First-principles data

ZrVMoN3 in I4mm (on the lattice of ZrTiMoN3) was studied in SCAN (remark: doubtful: the cells may be in different spin or electronic states, so their differences needn't come from the stated change), where its net spin moment equals 0.14 μB/atom.
CsTiSe$_{2}$ in C2/c was studied in HSE, where its net spin moment equals 0.25 μB/atom.